According to r²SCAN, CsAlS₂ [C2/c, no. 15] (+1.6% uniaxial strain along [010]) has an energy relative to the unstrained structure of 0.455 meV per atom and an applied uniaxial stress (σ > 0 for tension) of 0.290 GPa.